Computed values

Calculations on NiPtCo$_{4}$ [P6/mmm] (at 9 gigapascals) with DFT (r2SCAN) yield a minimum optical phonon frequency ω$_{min}$ at the Γ point (imaginary modes negative) of -60.78 1/cm.

With DFT-PBEsol, we obtain for CsLiMnTe2 [I-4m2] (remark: not the ground state) a minimum optical phonon frequency ω$_{min}$ at the Γ point (imaginary modes negative) of 52.76 1/cm.

With DFT (r2SCAN), we obtain for Ti$_{3}$GeO$_{8}$ [C222] a compression modulus of 200 GPa.

Calculations on PtPdRuTi [Pmmm] with DFT-PBEsol yield a calculated VBM–CBM gap of 0.00 eV.

With DFT (r2SCAN), we obtain for AgHfGe [P-6m2] a formation energy per atom of -0.17 eV atom⁻¹.

Calculations on Li$_{6}$S$_{2}$Se [I4/mmm] with PET-OMat-S (machine-learned potential) yield a C44 of 29.43 GPa, a Voigt-Reuss-Hill Poisson ratio ν$_{VRH}$ of 0.192, an aggregate compressional wave velocity V$_{P}$ of 6.062 km/s, a transverse sound velocity v$_{t}$ of the polycrystalline aggregate of 3.742 km/s and a Θ$_{D}$ (elastic) of 485.1 K.

With HSE06+D3, we obtain for CuI [P-3m1] (remark: doubtful: two programs disagree under rVV10) a length of lattice vector c of 7.376 Å.

With HSE12, we obtain for AlInCuLiTe$_{4}$ [I-4] a transverse sound velocity v$_{t}$ of the polycrystalline aggregate of 1.900 km/s and a Θ$_{D}$ (elastic) of 203.2 K.

With optB88-vdW, we obtain for GaZn$_{3}$O$_{4}$ [I-42m] a mean density of states in a window of roughly ±0.2 eV centred on E$_{F}$ of 0.101 states/eV per atom.

With WC, we obtain for Cu$_{2}$IrMg$_{6}$ [P-3m1] a mean density of states in a window of roughly ±0.2 eV centred on E$_{F}$ of 0.378 states/eV per atom.

With DFT-PBEsol, we obtain for LiCaZrAu [F-43m] (remark: without LO-TO splitting) a highest phonon wavenumber at q = 0 (without LO–TO splitting) of 325 1/cm.

With PET-MAD-S 1.6 (machine-learned potential), we obtain for Cu6ZnGa [P-6m2] a minimum optical phonon frequency ω$_{min}$ at the Γ point (imaginary modes negative) of 114.8 1/cm.

With hybrid DFT (HSE06), we obtain for ordered CuGaSe$_{0.5}$Te$_{1.5}$ [C2] (under biaxial strain of -1.2% in the (001) plane) an a of 13.00 Å, a length of lattice vector b of 5.901 Å, a length of lattice vector c of 6.009 Å, a crystallographic density D$_{x}$ of 5.846 g cm⁻³, a nearest-neighbor distance averaged over all atoms of 2.495 Å and a shortest bond length from Te to its first coordination sphere of 2.570 Å.

With DFT (r2SCAN), we obtain for InCo$_{3}$N [Pm-3m] (remark: without LO-TO splitting) a highest phonon wavenumber at q = 0 (without LO–TO splitting) of 547 1/cm.

Calculations on Sn$_{3}$C$_{3}$Pb$_{2}$ [R3m] with rev-vdW-DF2 yield a formation energy per atom of 0.74 eV atom⁻¹.

With HISS, we obtain for W$_{2}$NbB$_{6}$ [R-3m] a calculated VBM–CBM gap of 0.00 eV.